Computed values

tetragonal Sr4As2O (I4/mmm) by revPBE => calculated minimum direct energy gap 1.342 eV
rhombohedral Si2CGe (R3m), (0001) in-plane biaxial strain of -0.5% by GGA-PBE => length of lattice vector a 3.441 Å, c 17.91 Å, mass per unit volume 3.819 g/cm^3, mean NN distance 2.043 Å, minimum first-shell distance around C 1.914 Å, longest C bond length in the first coordination shell 2.058 Å
tetragonal In5AlN6 (P-4m2) by WC (remark: doubtful: it includes the strain energy of another functional's geometry) => enthalpy of formation -0.34 eV per atom
cubic gallium antimonide by SevenNet-l3i5 (machine-learned potential) => cell volume per atom 29.3 Å³/atom
trigonal CdGe2Br6 (P-3m1) by rVV10 (remark: doubtful) => hole effective mass (harmonic mean over directions) 1.651 m_e
tetragonal NbP (niobium phosphide) (I41md), (001) in-plane biaxial strain of -0.5% by GGA-PBEsol => strain energy per atom 0.888 meV atom⁻¹, mean in-plane stress σ_∥ (positive = tensile) -1.746 GPa
As2S3 (arsenic trisulfide), ultrathin sheet, constrained to the As2Se3 lattice by TPSS => calculated band gap E_g 0.81 eV
tetragonal LiMnPO4 (lithium manganese phosphate) (P-42c) by LAK (remark: doubtful: it includes the strain energy of another functional's geometry) => energy difference ΔE with respect to the I-4 ordered configuration 5.924 meV atom⁻¹
EuBaHfTiO6 (F-43m) by MACE-MPA-0 (machine-learned potential) => cell volume per atom 13.6 Å³/atom
Ti2NbTa2C5 (Imm2) by GGA-PBE => calculated band gap E_g 0.00 eV
hexagonal Ti3W3SiGe2 (P-62m) by PET-OMat-S (machine-learned potential) => Voigt–Reuss–Hill shear modulus 84.76 GPa, VRH Young's modulus 221.3 GPa, c11 323.1 GPa, c12 146.8 GPa, c13 139.8 GPa, c33 234.6 GPa
zinc-blende ZnSe (F-43m) by GGA-PBE => length of lattice vector a 5.737 Å, mass per unit volume 5.079 g/cm^3, mean NN distance 2.484 Å, minimum first-shell distance around Zn 2.484 Å, longest Zn bond length in the first coordination shell 2.484 Å [observed: a = 5.668 Å (cubic, 300 K), density 5.2 g/cm³]
PdNi2Si3 (P4mm) by MACE-MPA-0 (machine-learned potential) => cell volume per atom 12.4 Å³/atom
orthorhombic H2SeO4 (P212121) by r²SCAN+rVV10 => CBM effective mass 0.61 m_e
InGaAl2N4 (Cm), +3% uniaxial strain along [001] by GGA-PBE => longest Ga bond length in the first coordination shell 2.084 Å, avg. transverse strain ε_T -0.728 %
La2Ag3Pd3Al4 (Amm2) by MACE-MPA-0 (machine-learned potential) => lowest zone-centre optic mode frequency (negative when imaginary) 53.33 cm^-1